1. Co2BiO6 [P-31m]: DFT-LDA net magnetic moment μ 0.17 μB per atom
2. PbHg3Te4 [Pm]: DFT (PBEsol) (remark: doubtful: a label or description may not fit the structure that was computed) density of electronic states g(E) within roughly 0.4 eV on either side of the Fermi level 0.237 states/eV per atom, energy relative to the Amm2 ordering 0.004 meV atom⁻¹
3. monoclinic Mo2 Se5 Te3 V1 W1 [Pm]: optB88-vdW (remark: doubtful: the average over energy may be far from the value at the Fermi level itself, and can even change the other way) density of electronic states g(E) within roughly 0.4 eV on either side of the Fermi level 0.420 states/eV per atom
4. cubic Si1 Ta6 W1 [Pm-3]: r2SCAN meta-GGA E_form -0.16 eV atom⁻¹
5. rhombohedral Li2 Na1 Rh3 S6 [R-3], -0.8% uniaxial strain along [0001]: HSE06 hybrid DFT length of lattice vector a 6.167 Å, length of lattice vector c 17.84 Å, mass per unit volume 4.561 g cm⁻³, mean NN distance 2.452 Å, min. S–1NN distance 2.366 Å, longest S bond length in the first coordination shell 2.742 Å
6. monoclinic Gd1 Nb1 Se4 [C2/c]: DFT (PBEsol) first-shell ⟨d⟩ at the Se site 2.537 Å
7. Y2NiZnO6 [R-3]: MACE-MPA-0 (machine-learned potential) C44 25.45 GPa, Poisson's ratio (Hill) 0.415, polycrystalline longitudinal sound velocity 5.650 km s⁻¹, speed of sound (shear waves, polycrystal) 2.155 km s⁻¹, Debye temperature derived from elastic moduli 325.7 K
8. orthorhombic Co3 Mo1 W2 [Pmm2], +2.4% biaxial strain in the (010) plane: AM05 theoretical VBM–CBM gap 0.00 eV
9. fcc gold, -2.4% uniaxial strain along [110]: EAM (force field) ΔE vs. the undeformed cell 2.697 meV atom⁻¹, uniaxial stress σ (positive in tension) -2.224 GPa
10. trigonal ordered In0.5Al2.5As2Bi [P3m1]: PET-OMAD-S (machine-learned potential) (remark: without LO-TO splitting) highest-frequency Γ mode without LO–TO splitting 353 cm⁻¹
11. Au2CoSn [P4/mmm]: HSE06 hybrid DFT theoretical VBM–CBM gap 0.00 eV
12. Sr4Au3Sb [I4/mmm], +2% biaxial strain in the (001) plane, other dimensions held: HSE06 hybrid DFT density of electronic states g(E) within roughly 0.2 eV on either side of the Fermi level 0.469 states/eV per atom, ΔE vs. the undeformed cell 7.001 meV atom⁻¹, ⟨σ_∥⟩ (tension positive) 1.708 GPa